Task: estimate the r²SCAN result for monoclinic Mg$_{2}$Sc$_{2}$O$_{5}$ (#14).
Answer: volume 10.3 Å³/atom

Task: estimate the r2SCAN+rVV10 result for monoclinic Sb$_{2}$SiS$_{6}$ (#15).
Answer: formation energy -0.43 eV/atom

Task: estimate the r²SCAN result for tetragonal Li$_{2}$BeCl$_{4}$ (#122).
Answer: density 1.98 g/cm³, energy above competing phases 22 meV/atom and cohesive energy 3.61 eV/atom

Task: estimate the r2SCANh result for orthorhombic Li$_{4}$MgMnN$_{4}$ (#59).
Answer: magnetic moment 0.00 μB/atom

Task: estimate the r²SCAN result for triclinic AlWO$_{4}$ (#2).
Answer: computed band gap 0.85 eV

Q: What does r²SCAN give for rhombohedral Zn$_{2}$Au$_{2}$O$_{3}$ (#166)?
A: The density is 11.53 g/cm³, the energy above competing phases is 270 meV/atom, the cohesive energy is 3.33 eV/atom and the states at Fermi level is 0.60 per eV per atom.

Q: What does r2SCAN+rVV10 give for triclinic Ir$_{2}$MoO$_{7}$ (#2)?
A: The density is 9.09 g/cm³, the energy above competing phases is 53 meV/atom, the cohesive energy is 5.49 eV/atom and the states at Fermi level is 0.33 per eV per atom.

Task: estimate the r2SCAN+rVV10 result for monoclinic BiSi$_{2}$Se$_{6}$ (#14).
Answer: formation energy -0.42 eV/atom

Task: estimate the r2SCAN+rVV10 result for monoclinic CuNi$_{4}$Se$_{5}$ (#12).
Answer: volume 16.2 Å³/atom

Task: estimate the r2SCAN+rVV10 result for triclinic Cu$_{5}$Te$_{2}$F (#1).
Answer: magnetic moment 0.01 μB/atom

Task: estimate the r²SCAN result for rhombohedral NbMn$_{6}$Os$_{3}$ (#155).
Answer: bulk modulus 146 GPa

Task: estimate the r2SCAN+rVV10 result for trigonal B$_{8}$O$_{3}$S$_{6}$ (#150).
Answer: density 2.26 g/cm³, energy above competing phases 28 meV/atom and cohesive energy 5.63 eV/atom

Q: What does r²SCAN give for Sc4B (P-3m1) (remark: the magnetic order is undecided)?
A: The largest atomic moment is 0.56 μB, the magnetisation is 0.23 T, the size of the spin polarisation at Fermi level is 5 % and the lead of parallel spins over the best other order is 2 meV per magnetic atom.

Q: What does r²SCAN give for a (001)-oriented Z-phase CrTaN surface (#129)?
A: The work function is 2.66 eV.

Task: estimate the r²SCAN result for hexagonal NiNb$_{2}$N$_{3}$ (#193).
Answer: volume 10.2 Å³/atom

Task: estimate the r2SCAN+U result for cubic BiCuO$_{3}$ (#227).
Answer: gain of the lowest order found, collinear or not, over the try's own 0.0 meV per magnetic atom, gain of a non-collinear order with the crystal held 0.0 meV per magnetic atom, gain of a non-collinear order over the lowest collinear one 0.0 meV per magnetic atom, gain of a non-coplanar order over the lowest flat or collinear one 0.0 meV per magnetic atom, lead of the lowest order, collinear or not, over parallel spins 46 meV per magnetic atom and magnetisation with spins free to turn 0.00 T

Task: estimate the r2SCAN+rVV10 result for half-Heusler LiMgBi (F-43m).
Answer: bulk modulus 34 GPa

Q: What does r²SCAN give for Ge2ON2 (P-1)?
A: The magnetic moment is 0.00 μB/atom.

Task: estimate the r²SCAN result for monoclinic MgAl$_{2}$Se$_{4}$ (#12).
Answer: formation energy -1.08 eV/atom

Q: What does r2SCAN+U give for monoclinic ZrTi$_{2}$O$_{5}$ (#12)?
A: The volume is 12.3 Å³/atom.

Q: What does r²SCAN give for tetragonal VMn$_{7}$C (#123)?
A: The magnetic moment is 0.34 μB/atom.

Q: What does r²SCAN give for a (011)-oriented B19 WIr surface (#51)?
A: The work function is 4.74 eV.

Q: What does r²SCAN give for hexagonal Zr$_{2}$Nb$_{2}$Mn$_{3}$ (#191)?
A: The volume is 17.5 Å³/atom.

Task: estimate the r²SCAN result for monoclinic NbVSb$_{4}$ (#8).
Answer: bulk modulus 93 GPa